Within r²SCAN+rVV10, a P(Si) center (site 4 of 8) in trigonal SnGe3Si8 (P3m1) (1 in 24) (remark: doubtful: it includes the strain energy of another functional's geometry) is found to have a substitutional energy of 0.5 eV. Within BLYP, an Al(Ge) center in chalcopyrite magnesium germanium phosphide (1 in 8) (remark: doubtful: it includes the strain energy of another functional's geometry) is found to have a substitutional energy of -0.7 eV. hexagonal WMo2TaN4 (P-6m2) was studied in DFT-r2SCAN, where its lattice constant a equals 2.868 Å and its lattice constant c equals 11.49 Å. A nanosheet of monoclinic WMoS2Se2 (Pm) (1 layer) was studied in PET-OMAD-S+D3(BJ) (machine-learned potential), where its E_f equals -0.7 eV/atom. Within DFT-PBEsol, a neutral V(As) center (site 3 of 3) in trigonal InAlPAs (P3m1) (36-atom cell) (remark: doubtful) is found to have a total magnetization of the cell of 0.333 Bohr magnetons and a largest on-site spin moment of 0.025 Bohr magnetons. monoclinic K4Na4SiGe3As8 (C2) was studied in TPSS (remark: doubtful: it includes the strain energy of another functional's geometry), where its mixing enthalpy with respect to Ima2 KNaGeAs2 and Ima2 KNaSiAs2 equals 0.652 meV per atom. Within PBE0@PBE, the rhombohedral Li2CdZnP2(11-20) surface (R3m) (8.4 Å film) is found to have a calculated min. direct gap of 2.455 eV. Within DFT-PBE, a neutral V(Zr) center (site 1 of 2) in rhombohedral Zr3TaC4 (R-3m) (32-atom cell) is found to have an average DOS within approximately ±0.4 eV of the Fermi level of 0.260 states/eV per atom.